Computed values

RPBE ΔSCF on r2SCAN+rVV10 geometries predicts that a surface Co atom (bonded to 9 Co, and to I of the adsorbate; level with the adsorbate-free surface's top heavy atom; one of 7 alike) beside intact adsorbed HfI4 on bare Co(0001) surface (1.19 nm⁻² coverage) (remark: its lab check passed, but had no case like this; about the mean of a spin-split line) has a Co 2p3/2 binding energy shift relative to the substrate peak of -0.22 eV.